According to r2SCAN with HSE06 band edges, a chlorine-on-sulfur substitution in zinc-blende CdS (remark: further charges may be stable) has a (+/0) thermodynamic transition level above the valence band edge of 2.08 eV and a (+/0) thermodynamic transition level below the conduction band edge of 0.03 eV. Experimentally, CdS (P63mc) has a defect level below the conduction band of 32.7 meV (for Cl, donor) and a defect level below the conduction band of 32.7 meV (for Cl, donor, S site).

At the r2SCAN level, a statistically disordered mixed crystal of ZnₓMg₁₋ₓGeO₃ (x = 0.125) (space group R3̄, no. 148) shows a V/N of 9.7 Å3/atom.

According to r2SCAN, the (110) surface of Hf5Si4 (space group P41212) (ending in Hf5Si4 over 2 Si) has an E_surf of 1.97 J m⁻².

At the r2SCAN with HSE06 band edges level, an iron-on-magnesium substitution in huanzalaite (MgWO₄) (remark: further charges may be stable) shows a number of unpaired electrons (q = +3) of 3, a number of unpaired electrons (q = +2) of 4, a number of unpaired electrons (q = +1) of 5 and a number of unpaired electrons (q = 0) of 4.

According to r2SCAN, the (101) TlTaS₃ surface (space group Pnma, no. 62) (terminated by Tl (out of TlS₂), with S, Tl, 2 S (out of TlS₂) and Ta beneath) has a Δz of surface Tl (positive away from the slab center) of -0.49 Å.

At the HSE06 level, the (001) AgHfF₅ surface (space group Immm, no. 71) (F-terminated, with AgHfF₃ beneath, from the bulk band edges) shows an ionization energy of 8.45 eV.

At the r2SCAN+rVV10 with HSE06 band edges level, Se on I's site in PtI3 (space group C2/c) (site 8f at 0.14 0.1 0.12) shows a number of unpaired electrons (q = 0) of 1 and a number of unpaired electrons (q = -1) of 0.00.

According to r2SCAN+rVV10, CuAuBi (space group P-3m1) has a theoretical fundamental gap including spin–orbit effects of 0.00 eV.

According to r2SCAN with HSE06 band edges, a vanadium-on-zinc substitution in ordered Cd₀.₅Zn₀.₅GeP₂ (space group I4̄, no. 82) (growth conditions most conducive to defect formation) (remark: further charges may be stable) has a ΔH_f (E_F = E_VBM + E_g/2) of 1.32 eV.

According to r2SCAN with HSE06 band edges, an oxygen self-interstitial in TiAs₂O₇ (space group C2/c, no. 15) (growth conditions most conducive to defect formation) has a ΔH_f (E_F = E_VBM + E_g/2) of 3.49 eV.

At the r2SCAN level, a neutral vacant zinc site in ordered Mg₀.₁₂₅Zn₀.₈₇₅Se (space group F4̄3m, no. 216) (Wyckoff position 4b (0.5, 0.5, 0.5), in the Zn-rich limit) shows a defect formation energy of 3.86 eV.

According to r2SCAN, a statistically disordered mixed crystal of V₀.₇₅Fe₂.₂₅Se₄ (space group C2/m, no. 12) has a ΔE_f of -0.49 eV atom⁻¹.